Computed values

| Crystal | Space group | Case | Theory | Remark | Result |
|---|---|---|---|---|---|
| gallium monophosphide | - | Si–Te defect pair (Si_{Ga}–Te_{P}), charge +1, spin 1/2, about C3v symmetry, nucleus: P with 1 Si at 2.24 Å and 3 Ga at 2.37 to 2.39 Å, 2.24 Å from the atom with the most spin, mean of 3 alike | DFT-HSE06 | this charge is never the stable one; the isotropic part lacks core polarization | principal ³¹P hyperfine value (smallest in size) 192 MHz; principal ³¹P hyperfine value (middle in size) 193 MHz; principal ³¹P hyperfine value (largest in size) 209 MHz |
| hydroxylated monoclinic HfO2(001), with 7.6 bridging OH per nm² | - | surface Hf atom (bonded to 6 O, and to O of the adsorbate; 1.1 Å below the adsorbate-free surface's top heavy atom) beside intact adsorbed acetylacetone (enol), coverage 0.95 per nm² | HSE06 ΔSCF on r2SCAN+rVV10 geometries | its lab check passed, but had no case like this; at best metastable, as a reacted form is lower; less sure for a transition metal in a compound | core-level Hf 4f7/2 binding-energy shift (relative to the substrate's own line) 0.04 eV |
| H atom transfer from adsorbed CH3CHCH2 to the Al-terminated NiAl(100) surface, leaving CH3CHCH* | - | - | rev-vdW-DF2 | not checked against measurements | reaction energy (each species adsorbed separately) 0.11 eV |
| stibnite Sb2S3 | Pnma | Pd on Sb's site, on the 4c site with 5 S neighbours at a mean 2.70 Å | r2SCAN+rVV10 with HSE06 band edges | less sure for a partly filled d or f shell | transition level above valence band (+1/0) 0.37 eV; transition level below conduction band (+1/0) 1.46 eV; transition level above valence band (0/-1) 0.80 eV; transition level below conduction band (0/-1) 1.03 eV; transition level above valence band (-1/-3) 1.28 eV; transition level below conduction band (-1/-3) 0.55 eV |
| gas-phase ligand exchange GaF3 + Si(CH3)3(N(CH3)2) → Ga(N(CH3)2)F2 + SiF(CH3)3 | - | - | ωB97X-D3(BJ) | - | activation entropy at 298 K and 1 bar (from separated reactants, singlet path) -205.2 J/(mol K); zero-point contribution to the activation enthalpy (from separated reactants, singlet path) 10.0 kJ/mol |
| In-Ga-O in the amorphous phase (In:Ga at. ratio 3:1) | - | O atom (neighbours Ga at 1.87 Å (which has 5 O), Ga at 1.92 Å (4 O), In at 2.33 Å (6 O), In at 2.45 Å (6 O); 1.84 Å from the defect) at an O vacancy (charge +2; the missing O was bonded to 3 In and 1 Ga; nearest metals In at 2.1 Å, Ga at 2.4 Å, In at 2.5 Å, In at 2.7 Å and Ga at 3.3 Å) | DFT-r2SCAN | not checked against measurements; a learned potential made the glass; without the cell's charged background, about 0.2 eV higher per unit of positive charge; with the core hole its sign may differ | initial-state O 1s binding-energy shift (relative to its element's mean in the defect-free film) 0.48 eV; initial-state O 1s binding-energy shift (relative to the same atom without the defect) 0.76 eV |
| carbon | Fd-3m, No. 227 | S-vacancy complex (S_{C}–V_{C}), energetically preferred configuration in each charge state | DFT-r2SCAN | - | relaxation volume (charge 0) 1.4 Å³; slope of the formation energy with tensile biaxial strain in the (001) plane (charge 0) -69 meV/%; slope of the formation energy with tensile strain under uniaxial stress along [110] (charge 0, minimum over orientations) -196 meV/%; slope of the formation energy with tensile strain under uniaxial stress along [110] (charge 0, maximum over orientations) 128 meV/% |
| interstitial fluorine in amorphous indium gallium zinc oxide (In:Ga:Zn = 2:3:1) | - | E_F = E_CBM, μ = ½E(F2) | DFT-HSE06 | a learned potential made the glass; not checked against measurements | standard deviation over sites of the formation energy (charge -1) 0.28 eV |
| amorphous indium gallium zinc oxide with an atomic ratio of In:Ga:Zn = 3:2:1 | - | 15 O atoms (those within 4 Å of the defect) at interstitial H (charge -1; as H on metal; nearest metals Zn at 1.7 Å, Zn at 1.8 Å, Ga at 3.1 Å, Zn at 3.1 Å and Ga at 3.2 Å) | DFT-r2SCAN | not checked against measurements; a learned potential made the glass; usually not the lowest form at this charge; without the cell's charged background, about 0.2 eV higher per unit of positive charge | mean initial-state O 1s binding-energy shift (relative to the same atoms without the defect) -0.17 eV |
| zinc-blende Ge0.5Si0.5 | - | vanadium substituting for Si, at the chemical-potential limit giving the lowest formation energy, Δμ(V) = -1.39 eV, Δμ(Si) = 0 eV (elemental references) | r2SCAN with HSE06 band edges | not checked against measurements | formation energy with Fermi level at valence band top (charge -1) 3.70 eV; formation energy with Fermi level at valence band top (charge -2) 5.31 eV; formation energy with Fermi level in mid gap 3.15 eV |
| clean m-ZrO2(-111) | - | reaction Zr(CF3COO)4* + 4 H* (on O) → Zr vacancy holding 4 H + Zr(CF3COO)4(g) at a top Zr atom (originally bonded to 6 O), in-plane supercell area: 1.33 nm2 | r2SCAN+rVV10 | not checked against measurements; a state may be metastable | desorption energy of the etch product 6.69 eV |
| diffusion of the pair of substitutional Cl and a vacancy on Si sites along the (110) twin boundary in MnP-type NiSi | - | - | DFT-r2SCAN | not checked against measurements; a path might leave an antisite behind | migration barrier (along [001]) 2.10 eV; migration barrier (along [1-10]) 2.10 eV; migration barrier in the easiest direction minus the bulk's 0.65 eV; migration barrier in the easiest direction minus the bulk's, plus the segregation energy -0.64 eV |